DFT results

Q: What does r2SCAN with HSE06 band edges give for Bi incorporated on the Al sublattice in AlN (growth conditions chosen to minimise the dopant's formation energy, chemical potentials of 0 eV (Bi) and -2.23 eV (Al) referenced to the elements) (remark: not checked against measurements)?
A: The formation energy in the +1 charge state with the Fermi level at the valence band maximum is 2.85 eV, the formation energy in the 0 charge state with the Fermi level at the valence band maximum is 5.50 eV, the formation energy in the -1 charge state with the Fermi level at the valence band maximum is 10.44 eV, the formation energy in the -2 charge state with the Fermi level at the valence band maximum is 15.60 eV, the formation energy in the -3 charge state with the Fermi level at the valence band maximum is 21.35 eV and the ΔH<sub>f</sub> (E<sub>F</sub> = E<sub>VBM</sub> + E<sub>g</sub>/2) is 5.50 eV.

Task: estimate the HISS result for the Mn<sub>Si</sub> defect in beta-silicon nitride (space group P6<sub>3</sub>/m, no. 176) (total magnetization (μB): 3 for q = 0, 4 for q = -1) (remark: such values missed their lab check).
Answer: full width at half maximum of the emission band at 0 K for electron capture at charge 0 0.66 eV and free-to-bound emission linewidth at 0 K (hole capture in charge state -1) 0.58 eV

Task: estimate the r2SCAN + SOC + Boltzmann transport with a constant relaxation time result for Rh<sub>3</sub>Te<sub>8</sub> (space group R-3, no. 148) (r2SCAN-optimized geometry) (remark: the same calculation in r2SCAN missed its lab check on Hall coefficients for a constant mean free path; without dispersion, so weakly bound layers or chains may lie too far apart; so anisotropic that a polycrystal's value can lie far from the mean).
Answer: ordinary R<sub>H</sub> (B ∥ a, B → 0, 295 K) -12.7 ×10⁻¹⁰ m³/C, ordinary weak-field Hall coefficient at 295 K with the field along the c axis (negative for electron-like carriers) -15.7 ×10⁻¹⁰ m³/C and direction-averaged ordinary low-field Hall coefficient R<sub>H</sub> at 295 K (negative for electrons) -13.7 ×10⁻¹⁰ m³/C

Task: estimate the PBEsol on rescaled r2SCAN geometries result for a free-standing [111] NW (diameter 0.59 nm) of cobalt monosilicide (CoSi) (space group P2<sub>1</sub>3, no. 198) (20 atoms/cell, cell formula Co<sub>10</sub>Si<sub>10</sub>) (remark: a lower magnetic state may have been missed).
Answer: maximum atomic magnetic moment 1.22 μB, lowest site magnetic moment (largest moment taken as positive) -0.02 μB and summed site magnetic moments Σm_i per 20-atom cell 6.16 μB

Q: What does r²SCAN give for the S<sub>O</sub> defect in beta-gallium oxide (space group C2/m, no. 12) (lowest-energy configuration for each charge state) (remark: not checked against measurements)?
A: The (2+/0) defect level above the top of the valence band is 0.65 eV, the shift per unit pressure of the (+2/0) defect level measured from the valence band edge, E<sub>T</sub> − E<sub>V</sub> is 3 meV/GPa and the pressure coefficient of E<sub>C</sub> − ε(+2/0) is 43 meV/GPa.

Task: estimate the optB88-vdW//rev-vdW-DF2 result for the reaction Mo((CH3)3CN)2(N(CH3)2)2* → Mo((CH3)3CN)2(CH3NCH2)(N(CH3)2)* + H* on Si-terminated hexagonal MoSi2(10-11) (remark: this method puts whole depositions too far uphill).
Answer: reaction energy for separately adsorbed reactants and products -0.54 eV

Q: What does ωB97M-V//ωB97X-D3(BJ) give for the homogeneous gas reaction in which IrCl(CO)<sub>2</sub> oxidatively adds SiH<sub>2</sub>Cl<sub>2</sub> to afford Ir(SiH<sub>2</sub>Cl)Cl<sub>2</sub>(CO)<sub>2</sub> (remark: this method missed its lab check on activation energies)?
A: The enthalpy of activation at 298 K (singlet pathway, from separated reactants) is -37.9 kJ/mol.

Task: estimate the PBEsol result for S located at the Σ5 (001) twist grain boundary of fcc Rh (area per solute atom of 0.72 nm²) (remark: the same calculation in r2SCAN missed its lab check).
Answer: E<sub>seg</sub>,min (from a bulk Rh substitutional site, negative if bound) -1.34 eV

Q: What does r2SCAN + a Boltzmann size-effect model give for CrB-type HfAl (J ⟂ [10-1] within the (111) surface plane, single crystal, Fuchs-Sondheimer-type diffuse surfaces with p = 0) (remark: not checked against measurements; its bulk resistivity comes from a calculation that missed its lab check)?
A: The line resistivity at 295 K (5 nm CD, aspect ratio 1) is 88.7 μΩ-cm, the line resistivity at 295 K (10 nm CD, aspect ratio 1) is 64.9 μΩ-cm and the line resistivity at 295 K (20 nm CD, aspect ratio 1) is 53.2 μΩ-cm.

Q: What does ωB97M-V/SMD//B3LYP-D4 with no outer waters give for the aqueous half-reaction [MoOF4(HF)] + H⁺ + e⁻ ⇌ [MoF5(H2O)] (remark: this method missed its lab check; the method's mean absolute error on like measurements is 0.49 V)?
A: The standard electrode potential vs SHE is 0.48 V.

Q: What does ωB97X-D3(BJ) give for gaseous CoBr(CO)2⁺ (quartet, cation of: bromodicarbonylcobalt)?
A: The Hirshfeld charge q(Co) is 0.48 e, the Hirshfeld charge q(Br) is -0.05 e, the Hirshfeld fragment charge of each CO ligand is 0.28 e, the Hirshfeld spin population on the Co atom is 2.60, the Hirshfeld spin population on the Br atom is 0.31 and the Hirshfeld spin density on each carbonyl ligand is 0.05.

Task: estimate the rev-vdW-DF2 result for an ordered monolayer of the phosphonic acid C6H6F9O3P (R-PO(OH)2 → RPO3H* + ½ H2, R = 1H,1H,2H,2H-perfluorohexyl) on unmodified tungsten (110) (grafting density 3.54 molecules/nm², 1 per simulation cell) (remark: not checked against measurements).
Answer: average reaction energy per adsorbate (uncoated surface and gas as reference, negative = favourable) -2.93 eV, reaction energy per unit area relative to the uncoated surface and gas-phase molecules (negative = favorable) -10.4 eV/nm² and work function Φ of the uncoated substrate 5.11 eV

Task: estimate the rev-vdW-DF2//r2SCAN+rVV10 result for the reaction AlMe3 → AlMe2* + Me* (AlMe3 = trimethylaluminium) at a full inhibitor layer of acetic acid (bound by AcOH + OH* → C2H3O2* + H2O; 5.4 per nm²), less one molecule per cell, on amorphous Al<sub>2</sub>O<sub>3</sub> with 7.2×10¹⁴ OH/cm² (lateral cell area: 1.11 nm²) (remark: not checked against measurements; one patch of a glass that a learned potential made; other bonds change too; the reference layer relaxed to a lower form; the slab has a lower form).
Answer: reaction energy to the adsorbed products, relative to the separated reactants 0.46 eV

Task: estimate the r²SCAN result for aluminum-doped Hf<sub>0.5</sub>Zr<sub>0.5</sub>O<sub>2</sub>, monoclinic P21/c polymorph, 6.25% cation-site substitution, 1.56% of O sites vacant as compensation (on a (001) polar-phase template at -3% epitaxial strain, in its own energetically favored orientation, one Hf<sub>15</sub>Zr<sub>15</sub>Al<sub>2</sub>O<sub>63</sub> quasirandom configuration) (remark: not checked against measurements).
Answer: theoretical band-gap energy (counting any defect levels) 4.20 eV

Task: estimate the B2GP-PLYP-D3(BJ)//ωB97X-D3(BJ) result for the gas-phase dissociative ionization e⁻ + RuClBr3 → RuClBr2 + Br⁺ + 2 e⁻ (remark: not checked against measurements).
Answer: thermochemical reaction threshold ΔE(0 K) 14.02 eV

Task: estimate the PBEsol ΔSCF on r2SCAN+rVV10 geometries result for a surface Hf atom (bonded to 7 O, and to F of the adsorbate; 1.9 Å below the adsorbate-free surface's top heavy atom) beside intact adsorbed WF6 on hydroxylated monoclinic HfO2(-111), with 2.3 terminal OH and 2.3 bridging OH per nm² (coverage 0.76 per nm²) (remark: its lab check passed, but had no case like this; its calibration, in a metal, may not carry over; less sure for a transition metal in a compound).
Answer: Hf 4f7/2 binding energy (referenced to the vacuum level of the adsorbate-free surface, calibrated to one measured line) 21.35 eV

Q: What does r²SCAN give for B on Si's site next to interstitial H in diamond cubic Si (space group Fd-3m) (charge 0, C3v symmetry, local vibrational mode: the highest of 3, an asymmetric B-H-Si stretch)?
A: The kinetic energy distribution (KED) fraction for the H atom in the defect is 0.98 and the tilt of the defect H atom's oscillation direction away from ⟨111⟩ is 1 degrees.

Q: What does transition-state theory on HSE06-D3(BJ)//r2SCAN+rVV10 with a ωB97M-V cluster correction give for the etch step (*O)2Si(OH)2 + HCOOH(g) → (*O)Si(OCHO)(OH)2 + *OH (HCOOH breaking the Si-O back bond; once the site has reacted with 1 H2O) on amorphous SiO<sub>2</sub> with a surface OH concentration of 4.1 × 10¹⁴ cm⁻² (initial d(Si-O) = 1.61, 1.63, 1.63, 1.63 Å at the reacting Si, 1.63 Å bond broken, cell area 1.45 nm²) (remark: r2SCAN+rVV10 missed its lab check on barriers; one patch of a glass that a learned potential made; one site of one small amorphous model; the surface is metastable, as it has a lower form)?
A: The base-10 logarithm of the reaction rate in s⁻¹ per unoccupied site, starting from the gaseous reactant at 1 Torr and 250 °C is -5.7, the base-10 logarithm of the reaction rate in s⁻¹ per unoccupied site, starting from the gaseous reactant at 1 Torr and 600 °C is -3.0, the log10 of the forward rate constant (s⁻¹) at 25 °C, starting from the adsorbed reactant is -11.8, the log10 of the forward rate constant (s⁻¹) at 250 °C, starting from the adsorbed reactant is -1.5 and the log10 of the forward rate constant (s⁻¹) at 600 °C, starting from the adsorbed reactant is 4.0.

Q: What does HSE06 on r2SCAN geometries give for an O atom (bonded to 1 In, 2 Ga and 1 Zn; 2.51 Å from the defect) at an O vacancy holding two H (charge +2; as one H on metal and a hydroxyl; the missing O was bonded to 1 In, 1 Ga and 2 Zn; nearest metals Ga at 1.8 Å, Zn at 2.1 Å, In at 2.3 Å, Zn at 2.5 Å and Zn at 3.3 Å) in amorphous InGaZnO4 (cooled at 270 K/ps) (remark: such values missed their lab check; a learned potential made the glass)?
A: The ¹⁷O quadrupolar coupling constant C_Q is 1.95 MHz.

Task: estimate the HSE06 on r2SCAN+rVV10 geometries result for monoclinic (P21/c) ZrO2 with Ba on 3.12% of the cation sites and compensating vacancies on 1.56% of the O sites (clamped to the polar phase's (001) plane at +3% biaxial strain, in its own lowest orientation, one quasi-random Zr31BaO63 cell) (remark: not checked against measurements).
Answer: HOMO energy relative to the polar Pca2_1 film, anion-aligned -0.02 eV and conduction band edge relative to that of the polar Pca21 film, with levels aligned at the anions 0.14 eV

Task: estimate the r²SCAN result for S at the Σ9 symmetric tilt grain boundary with [1-10] tilt axis and (221) habit plane in fcc Ag (one Ag atom replaced by solute per 0.76 nm² of GB, 3.9 Å from the boundary plane) (remark: this method missed its lab check).
Answer: solute binding energy relative to a substitutional site in bulk Ag, negative if bound 0.03 eV

Q: What does transition-state theory on r2SCAN+rVV10 give for the reaction Ru(C5H5)(C5H4)* + H2 → RuH(C5H4)* + CpH on Cu2O(100) with 5.6 bridging OH per nm² (a model of copper's native oxide), carrying the product of RuCp2 → C10H9Ru* + H* (by C-H scission, and then H2O leaves to the gas, taking the surface's OH with it) (1.43 nm² periodic slab, gas held at 10 Pa) (remark: not checked against measurements; the precursor's own reaction is doubtful)?
A: The log10(r<sub>net</sub> / s⁻¹) per site at 150 °C, competing reactions neglected is -21.6, the log10(r<sub>net</sub> / s⁻¹) per site at 250 °C, competing reactions neglected is -16.0, the log10(r<sub>net</sub> / s⁻¹) per site at 350 °C, competing reactions neglected is -12.2 and the log10(r<sub>net</sub> / s⁻¹) per site at 450 °C, competing reactions neglected is -9.5.

Task: estimate the HSE06 on r2SCAN geometries result for a Zn atom (bonded to 4 O; 3.47 Å from the defect) at interstitial H (charge +1; as a hydroxyl; nearest metals Zn at 2.5 Å, Zn at 2.5 Å, Zn at 2.7 Å, Zn at 2.9 Å and Zn at 3.2 Å) in amorphous oxide of Ga and Zn in the atomic ratio 1:2 (remark: such values missed their lab check; a learned potential made the glass; includes a lasting rearrangement of the glass; the sign means little, as η is near 1).
Answer: C_Q(⁶⁷Zn) -15.7 MHz

Q: What does r²SCAN give for an O atom (bonded to 2 In and 1 Zn; 3.55 Å from the defect) at interstitial H (charge -1; as a hydroxyl; nearest metals Ga at 2.4 Å, In at 2.8 Å, In at 2.9 Å, In at 3.1 Å and Ga at 3.1 Å) in a-In–Ga–Zn–O with cation ratio In:Ga:Zn = 3:2:1 (remark: such values missed their lab check; a learned potential made the glass; metals trap two of the electrons, and in HSE06 such forms are almost never as stable as charge +1; includes a lasting rearrangement of the glass)?
A: The ¹⁷O quadrupolar coupling constant C_Q is 3.82 MHz and the quadrupole asymmetry parameter η is 0.09.

Q: What does r2SCAN+rVV10 give for the band of the bend of CH bonded to two C (mixed with the bend of CH bonded to two C and Cu; bend of NH bonded to C and two Cu; the 2nd highest in wavenumber of 8 such; one mode per cell) at the reacting site after the step aniline → NHPh* + H* (aniline dissociates at a bond to H) on Cu(111) (clean) (lateral cell size 0.9 nm²) (remark: not checked against measurements; the product may have lower forms)?
A: The IR intensity per cell with the field normal to the surface is 1.4 km/mol.

Task: estimate the PBEsol result for Zr<sub>5</sub>AgSb<sub>3</sub> (space group P6<sub>3</sub>/mcm, no. 193) (r2SCAN-optimized geometry).
Answer: average Fermi velocity 3.53 ×10⁵ m/s

Task: estimate the r²SCAN result for B<sub>i</sub> diffusion in platinum (Pt) (space group Fm-3m, no. 225) (highest-energy TS for 3D migration, B neighbors: 4 Pt) (remark: run without spin, though r2SCAN would give the crystal moments).
Answer: shortest boron-platinum distance 1.93 Å, B offset from the nearest ideal Pt position 1.61 Å and B jump distance 1.70 Å

Task: estimate the r²SCAN result for an interstitial hydrogen atom at the commensurate interface between tetragonal MoSi<sub>2</sub>(110) and the N-terminated (0001) surface of WC-type TaN (one solute atom per 0.71 nm², with TaN strained 2.8% and 2.5% to fit a 4:9 surface-cell match at 0.1° rotation) (remark: this method missed its lab check; an idealized interface, with no sites tried inside the TaN; the host has moments that may be an artifact; the fracture surfaces are metastable).
Answer: ΔW<sub>sep</sub> per solute atom (Rice-Wang), solute on the TaN fracture surface, negative for embrittlement -0.58 eV and solute-induced change in the work of separation per unit area, with the solute left on the TaN fracture surface -0.13 J/m²

Task: estimate the ωB97X-D3(BJ) result for gaseous Si(CH2tBu)(OMe)3⁺ (doublet, cation of: trimethoxy(neopentyl)silane).
Answer: vibrational zero-point energy 7.604 eV

Task: estimate the rev-vdW-DF2 result for the reaction CH3C(CH)CH3* → CH3C(C)CH3* + H* on Al-terminated Al3Ti(110) (remark: this method missed its lab check).
Answer: E<sub>a</sub> from the adsorbed reactant 0.48 eV

Q: What does PBEsol on r2SCAN geometries give for dissolved Mg in WSi2 (space group I4/mmm) (rich limits set by the pure elements or spontaneous vacancies, ignoring other compounds) (remark: not checked against measurements; may not be converged with the cell's size; this route is in doubt)?
A: The equilibrium E<sub>a</sub> for interstitial diffusion from the ground-state site, W-rich is 8.59 eV and the equilibrium E<sub>a</sub> for interstitial diffusion from the ground-state site, Si-rich is 7.92 eV.

Q: What does scalar-relativistic r2SCAN give for an isolated system of one neutral cobalt atom and one neutral tantalum atom (lowest-energy state found, separate α and β spatial orbitals)?
A: The ⟨S²⟩ value at R = 0.3 Å is 6.01, the ⟨S²⟩ value at R = 0.35 Å is 6.01, the ⟨S²⟩ value at R = 0.4 Å is 6.10, the ⟨S²⟩ value at R = 0.45 Å is 6.03, the ⟨S²⟩ value at R = 0.5 Å is 6.01 and the ⟨S²⟩ value at R = 0.6 Å is 6.00.